DFT results

| Formula | Symmetry | System | Functional | Remark | Result |
|---|---|---|---|---|---|
| OCFO/Ir(100) | - | - | rev-vdW-DF2 | this method missed its lab check | E_f (vs. H2O(g), CH4(g), HF(g), H2(g)) 1.52 eV |
| amorphous In-Ga-Zn oxide (In:Ga:Zn = 2:1:3) | - | nearest metal to an H on metal at an O vacancy holding two H (charge 0) | HSE06 on r²SCAN geometries | such values missed their lab check; a learned potential made the glass | mean absolute ⁶⁷Zn quadrupolar coupling constant C_Q over 6 sites where that atom is Zn 29.1 MHz; ⁶⁷Zn C_Q magnitude (min of 6 Zn sites) 11.1 MHz; max abs(C_Q) of ⁶⁷Zn over 6 sites where the atom is Zn 58.5 MHz; standard deviation (1σ) of the magnitude of the ⁶⁷Zn quadrupolar coupling constant C_Q over 6 Zn sites 15.8 MHz |
| amorphous Ga-Zn-O with Ga:Zn = 1:1 | - | O atom (neighbours Ga at 1.79 Å (which has 4 O), Ga at 1.81 Å (5 O), Zn at 2.03 Å (4 O)), defect-free, quenched sample 3, 1 eV broadening, energy scale calibrated to ZnO's measured peak | LAK with a full core hole on r²SCAN geometries | such values missed their lab check; a learned potential made the glass | O K-edge absorption onset at a cross section of 0.25 Mb 532.46 eV; centre of gravity of the oxygen K-edge X-ray absorption spectrum over 528–548 eV 539.15 eV; O K-edge XANES peak energy (peak 1 of 2) 537.6 eV; energy of the 2nd of 2 maxima in the oxygen K-edge X-ray absorption spectrum 542.2 eV |
| Ru | Fm-3m | in shear on (001) along [110], other stresses relaxed | DFT-r2SCAN | - | small-strain shear modulus 256 GPa |
| a single Co adatom at a close-packed step of Rh(100) | - | - | r²SCAN+rVV10 | this method missed its lab check on barriers; the program warned about an electronic state; the slab's magnetism may be an artefact | terrace hopping barrier, upper terrace 0.857 eV; edge-diffusion activation barrier at the lower step edge (hop mechanism) 0.603 eV; Ea for step descent by hopping (initial state at the upper step edge) 1.188 eV; Ehrlich–Schwoebel barrier for hopping (step-descent saddle energy minus terrace saddle energy) 0.443 eV; step-descent barrier by exchange, from the upper step edge 1.050 eV; ES barrier for descent by exchange, E_saddle(step) − E_saddle(terrace) 0.305 eV |
| hydroxylated (-111) surface of monoclinic HfO2 with 2.3 terminal and 2.3 bridging OH groups per nm² | - | surface Hf atom (bonded to 6 O, and to N of the adsorbate; 1.8 Å below the adsorbate-free surface's top heavy atom) beside intact adsorbed MeNH2, coverage 0.76 per nm² | HSE06 ΔSCF on r²SCAN+rVV10 geometries | its lab check passed, but had no case like this; less sure for a transition metal in a compound | Hf 4f7/2 relative binding energy (substrate line set to zero) 0.09 eV |
| bare anatase TiO2(101) | - | C atom (bonded to 3 F and C) of intact adsorbed CF3COOH, coverage 0.86 per nm² | PBEsol ΔSCF on r²SCAN+rVV10 geometries | its lab check passed, but had no case like this | C 1s core ionization energy (relative to the vacuum level of the surface with no adsorbate, calibrated using one experimental peak) 297.78 eV |
| amorphous In-Zn oxide (In:Zn = 1:3) | - | O atom (bonded to 1 In and 3 Zn; 3.27 Å from the defect) at interstitial H (charge +1; as a hydroxyl; nearest metals Zn at 2.2 Å, Zn at 2.3 Å, Zn at 2.5 Å, Zn at 2.7 Å and Zn at 2.7 Å) | DFT-r2SCAN | not checked against measurements; a learned potential made the glass; without the cell's charged background, about 0.2 eV higher per unit of positive charge; with the core hole its sign may differ | initial-state O 1s binding energy relative to the average for oxygen in the defect-free film 0.48 eV; initial-state chemical shift of the O 1s XPS binding energy from the same atom's defect-free value 0.04 eV |